Calculated properties

Ga on Hf's site near the interface of amorphous HfO2 on amorphous In3GaZn2O8, 1.9 Å into the amorphous HfO2 from interface 1, at a site bonded to 8 O | r2SCAN (remark: one site in one model; a metastable level in HSE06; the same calculation in HSE06 missed its lab check) | E(0/-1) − EV, with EV of amorphous In3GaZn2O8 0.12 eV